First-principles data

At the r2SCAN level, Rh2Pt9Cu (space group P4/mmm) shows a shortest Pt–Cu distance of 2.73 Å, a closest Pt–Pt contact distance of 2.73 Å and a shortest Rh–Pt distance of 2.74 Å.
According to r2SCAN, Pd3In2Sb2 (space group P21/c) has a shortest Pd–Sb distance of 2.61 Å and a shortest Pd–In distance of 2.70 Å.
At the r2SCAN+U level, Cs2InNpBr6 (space group Pmmn) shows a shortest Np–Br distance of 2.87 Å, a shortest In–Br distance of 3.19 Å and a shortest Cs–Br distance of 3.70 Å.
At the r2SCAN+rVV10 level, ordered LiI0.8Br0.2 (space group P3m1) shows a shortest Li–Br distance of 2.49 Å and a shortest Li–I distance of 2.73 Å.
According to r2SCAN, Co4Si (space group P-1) has a closest Co–Co contact distance of 2.41 Å and a shortest Co–Si distance of 2.41 Å.
At the r2SCAN+U level, AgV6O15 (space group Cm) shows a shortest V–O distance of 1.56 Å and a shortest Ag–O distance of 2.42 Å.
At the r2SCAN level, Sr3Cu2O4F2 (space group I4/mmm) shows a shortest Cu–O distance of 1.94 Å, a shortest Sr–F distance of 2.47 Å and a shortest Sr–O distance of 2.55 Å.
According to r2SCAN, Sc2NSe (space group R-3m) has a shortest Sc–N distance of 2.30 Å and a shortest Sc–Se distance of 2.71 Å.
According to r2SCAN, La2ScPt4Si3 (space group P-4m2) has a shortest Pt–Si distance of 2.42 Å, a shortest Sc–Pt distance of 2.62 Å and a shortest La–Pt distance of 3.28 Å.
According to r2SCAN, Fe3CoRh12 (space group P4/mmm) has a shortest Co–Rh distance of 2.65 Å, a closest Rh–Rh contact distance of 2.65 Å and a shortest Fe–Rh distance of 2.67 Å.
According to r2SCAN, Sm2Fe2O3Se2 (space group I4/mmm) has a shortest Fe–O distance of 1.99 Å, a shortest Sm–O distance of 2.30 Å and a shortest Fe–Se distance of 2.71 Å.
According to r2SCAN, Eu3Ge5 (space group Cmcm) has a closest Ge–Ge contact distance of 2.62 Å and a shortest Eu–Ge distance of 3.02 Å.
According to r2SCAN, YNi4Pt8 (space group I4/mmm) has a closest Ni–Ni contact distance of 2.53 Å, a shortest Ni–Pt distance of 2.54 Å and a shortest Y–Pt distance of 2.98 Å.
According to r2SCAN, ZrTaZn4 (space group F-43m) has a closest Zn–Zn contact distance of 2.53 Å, a shortest Ta–Zn distance of 2.98 Å and a shortest Zr–Zn distance of 2.98 Å.
According to r2SCAN, NbCuAl (space group I4mm) has a shortest Cu–Al distance of 2.51 Å and a shortest Nb–Cu distance of 2.76 Å.
According to r2SCAN, CeGdCu2O2Te2 (space group P4mm) has a shortest Gd–O distance of 2.31 Å, a shortest Ce–O distance of 2.37 Å and a shortest Cu–Te distance of 2.64 Å.
According to r2SCAN+rVV10, C16H12Cl2O2S (space group P-1) has a shortest C–H distance of 1.08 Å, a shortest C–O distance of 1.37 Å, a closest C–C contact distance of 1.38 Å, a shortest O–S distance of 1.49 Å and a shortest C–Cl distance of 1.73 Å.
At the r2SCAN level, SiB6 (space group R-3m) shows a closest B–B contact distance of 1.73 Å and a shortest Si–B distance of 1.98 Å.
According to r2SCAN, Na2ClF (space group P4/nmm) has a shortest Na–F distance of 2.19 Å and a shortest Na–Cl distance of 2.74 Å.
According to r2SCAN+rVV10, CoNb3Se8 (space group Pmm2) has a shortest Co–Se distance of 2.35 Å and a shortest Nb–Se distance of 2.59 Å.
According to r2SCAN, Ti2Zn3 (space group I4/mmm) has a closest Zn–Zn contact distance of 2.63 Å and a shortest Ti–Zn distance of 2.78 Å.
According to r2SCAN, Li5Pd6Sn (space group Cmmm) has a shortest Li–Pd distance of 2.55 Å and a shortest Pd–Sn distance of 2.66 Å.
According to r2SCAN, Pd3CuTe (space group P21/m) has a shortest Pd–Cu distance of 2.59 Å and a shortest Pd–Te distance of 2.72 Å.
According to r2SCAN, Zr6AlS2 (space group Pnnm) has a shortest Zr–S distance of 2.64 Å and a shortest Zr–Al distance of 2.78 Å.
According to r2SCAN, MgRhPt2 (space group P4/mmm) has a shortest Mg–Rh distance of 2.75 Å and a closest Pt–Pt contact distance of 2.75 Å.
According to r2SCAN+U+rVV10, MnIn2I4 (space group P21/m) has a shortest Mn–I distance of 2.69 Å and a shortest In–I distance of 3.39 Å.
At the r2SCAN level, La2Mg4CoRh (space group Amm2) shows a shortest Mg–Rh distance of 2.76 Å, a shortest Mg–Co distance of 2.77 Å, a shortest La–Co distance of 2.96 Å and a shortest La–Rh distance of 2.99 Å.
According to r2SCAN, BaHf2F10 (space group C2/c) has a shortest Hf–F distance of 1.96 Å and a shortest Ba–F distance of 2.68 Å.
At the r2SCAN level, LaCeCuS4 (space group P21/m) shows a shortest Cu–S distance of 2.24 Å, a shortest Ce–S distance of 2.81 Å and a shortest La–S distance of 2.87 Å.
According to r2SCAN+rVV10, C13H13BrN2O5 (space group P21) has a shortest H–N distance of 1.01 Å, a shortest C–H distance of 1.08 Å, a shortest O–N distance of 1.22 Å, a shortest C–O distance of 1.24 Å, a shortest C–N distance of 1.34 Å and a closest C–C contact distance of 1.38 Å.
At the r2SCAN+rVV10 level, K4CeTb3S8 (space group R-3m) shows a shortest Tb–S distance of 2.77 Å, a shortest Ce–S distance of 2.84 Å and a shortest K–S distance of 3.14 Å.
According to r2SCAN, PdPtZn4 (space group C2/m) has a shortest Pd–Zn distance of 2.67 Å, a shortest Pt–Zn distance of 2.67 Å and a closest Zn–Zn contact distance of 2.68 Å.